Simulation summary

cluster of 6 zinc atoms on a (0001)-oriented 4H-SiC substrate passivated with one H per uppermost Si atom, lowest-energy structure found, unreacted with the surface by HSE06+D3(BJ)//r2SCAN+rVV10 (remark: the same calculation in r2SCAN+rVV10 missed its lab check; a larger cell may hold a lower, longer shape) → per-atom dissociation energy of the supported cluster into isolated adatoms 0.17 eV, mean adsorption energy per atom relative to free atoms (positive = exothermic) 0.41 eV, E_4 + E_2 − EN (adsorbed clusters, N the total number of atoms) 0.41 eV
Zn_n (n = 4) on bare rutile-phase TiO₂(110), lowest-energy structure found, unreacted with the surface by HSE06+D3(BJ)//r2SCAN+rVV10 (remark: the same calculation in r2SCAN+rVV10 missed its lab check; the program warned about an electronic state; depends on the slab's thickness; the flat form isn't level) → per-atom dissociation energy of the supported cluster into isolated adatoms 0.50 eV, mean adsorption energy per atom relative to free atoms (positive = exothermic) 0.82 eV, E_2 + E_2 − EN (adsorbed clusters, N the total number of atoms) 1.13 eV
Pt 3-mer on Si(111) with a complete CH₃ termination of one CH₃ on every top Si atom, lowest-energy structure found, unreacted with the surface by rev-vdW-DF2 (remark: the same calculation in r2SCAN+rVV10 missed its lab check; may include a change of the surface itself; includes the cost of undoing the adatoms' reaction with the surface; includes a reaction with the surface; rests on an intact structure that is metastable against reacting with the surface) → per-atom dissociation energy of the supported cluster into isolated adatoms -0.78 eV
Sb 4-atom cluster supported on TiN(111) with a complete O layer occupying the next layer of N sites, lowest-energy structure found, unreacted with the surface by RPBE (remark: the same calculation in r2SCAN+rVV10 missed its lab check; an idealized termination) → per-atom dissociation energy of the supported cluster into isolated adatoms 1.91 eV, energy to remove one atom from the cluster as an isolated adatom 2.88 eV, mean adsorption energy per atom relative to free atoms (positive = exothermic) 2.13 eV, E_2 + E_2 − EN (adsorbed clusters, N the total number of atoms) 3.55 eV